Within DFT-LDA, a neutral Sb-on-Mg antisite (site 4 of 7) in Mg14SnSb (space group Amm2) (32-atom cell, from the pure elements) (remark: doubtful: it includes the strain energy of another functional's geometry) is found to have an E_f of -0.4 eV.
The neutral point defect Krᵢ in monoclinic TaNbP₂ (space group Cm) (36-atom cell, from the pure elements) was studied in r2SCAN meta-GGA, where its E_f equals 12.5 eV.
A neutral Li interstitial in SnSiO4 (space group Cmmm) (24-atom cell, from the pure elements) was studied in DFT-LDA (remark: doubtful: it includes the strain energy of another functional's geometry), where its E_f equals 0.3 eV.
The neutral point defect V_Sn (4-fold site) in rhombohedral ZrTiPt₂Sn₂ (space group R3m) (24-atom cell, from the pure elements) was studied in MACE-MPA-0 (machine-learned potential), where its E_f equals 3.6 eV.
The neutral point defect Liᵢ in trigonal Ga₅InAs₆ (space group P3m1) (36-atom cell, from the pure elements) was studied in PET-OMat-S (machine-learned potential), where its E_f equals -0.3 eV.
Within SevenNet-l3i5 (machine-learned potential), a neutral O interstitial in HfGeO4 (space group I41/a) (24-atom cell, from the pure elements) is found to have an E_f of 2.3 eV.
A neutral S vacancy in a sheet of TaS2 (under +4% of biaxial strain in its plane, 36-atom cell, S-rich) was studied in DFT (PBE), where its E_f equals 1.1 eV.
Within PET-MAD-S 1.6 (machine-learned potential), the neutral point defect Se_Sn in rhombohedral SnPt₂Se₆ (space group R3̄) (36-atom cell, from the pure elements) (remark: doubtful: it includes the strain energy of another functional's geometry) is found to have an E_f of 1.9 eV.
Within DFT-LDA, a neutral Cu interstitial in SnSi4C5 (space group R3m) (30-atom cell, from the pure elements) (remark: doubtful: it includes the strain energy of another functional's geometry) is found to have an E_f of 4.6 eV.
A neutral Ni vacancy in Ru2CoNiAl4 (space group R-3m) (32-atom cell, from the pure elements) was studied in DFT (PBEsol), where its E_f equals 2.2 eV.
The neutral point defect Cuᵢ in hexagonal Ge₃Si₃N₈ (space group P6̄) (28-atom cell, from the pure elements) was studied in DFT (PBE), where its E_f equals 3.8 eV.
Within DFT (PBE), the neutral point defect Se_Sb (next to 3 S and 3 Se) in a sheet of Sb₂SSeTe (35-atom cell, from the pure elements) (remark: doubtful: it includes the strain energy of another functional's geometry) is found to have an E_f of 1.3 eV.
Within PET-OMat-S (machine-learned potential), the neutral point defect V_Cu (next to 4 As and 6 Cu) in rhombohedral SrCu₄As₂ (space group R3̄m) (28-atom cell, from the pure elements) is found to have an E_f of 0.1 eV.
Within r2SCAN+D3(BJ), the neutral point defect V_Ag in tetragonal AISe (32-atom cell, from the pure elements) (remark: doubtful: it includes the strain energy of another functional's geometry) is found to have an E_f of 1.1 eV.
The neutral point defect V_In (site 1 of 3) in rhombohedral In₃GaAlSb₅ (space group R3m) (40-atom cell, from the pure elements) was studied in r2SCAN+D3(BJ) (remark: doubtful: it includes the strain energy of another functional's geometry), where its E_f equals 2.4 eV.
A neutral O vacancy (next to 2 Si) in GeSiN2O (space group Cm) (30-atom cell, from the pure elements) was studied in MACE-MPA-0 (machine-learned potential), where its E_f equals 6.1 eV.
The neutral point defect V_Si (site 6 of 8) in orthorhombic GeSi₁₅ (space group Amm2) (32-atom cell, Si-rich) was studied in r2SCAN meta-GGA, where its E_f equals 3.8 eV.
Within DFT (PBEsol), the neutral point defect Ta_Mo (14-fold site) in orthorhombic Ta₃WMo₂ (space group Amm2) (36-atom cell, from the pure elements) is found to have an E_f of 0.0 eV.
The neutral point defect Nbᵢ in Nb₂AlC MAX phase (32-atom cell, from the pure elements) was studied in PET-OMat-S (machine-learned potential), where its E_f equals 2.5 eV.
Within MACE-MPA-0 (machine-learned potential), a neutral Fe vacancy in epsilon-FeSi (space group P213) (32-atom cell, Si-rich) is found to have an E_f of 0.3 eV.
A neutral Ge vacancy (site 6 of 8) in Ge4Si3 (space group R3m) (42-atom cell, Ge-rich) was studied in SevenNet-0 (machine-learned potential), where its E_f equals 1.4 eV.
A neutral Hf vacancy in HfIr3 (space group Pm-3m) (32-atom cell, Hf-rich) was studied in PET-OMAD-S (machine-learned potential), where its E_f equals 6.1 eV.
The neutral point defect Te_Pb (site 2 of 3) in triclinic Pb₅CdTe₆ (space group P1̄) (24-atom cell, from the pure elements) was studied in DFT (PBE), where its E_f equals 1.2 eV.
A neutral Ba vacancy in BaS2 (space group C2/c) (24-atom cell, S-rich) was studied in AM05 (remark: doubtful: it includes the strain energy of another functional's geometry), where its E_f equals 2.1 eV.